AlBNP (R3m, no. 160) by PBE0@PBE → computed smallest direct gap 3.203 eV
zinc-blende GaP (F-43m), +0.8% biaxial strain in the (001) plane by HSE06@PBE → computed smallest direct gap 2.640 eV [observed: unstrained GaP (F-43m): smallest direct gap = 2.9 eV (300 K)]
zirconium platinum germanide (ZrPtGe) (F4̄3m, no. 216), -1% axial strain in the [110] direction by HSE06@PBE → computed smallest direct gap 2.309 eV
ZnTe (F-43m) by PW91 → computed smallest direct gap 1.295 eV [observed: band gap = 2.26 eV (298 K)]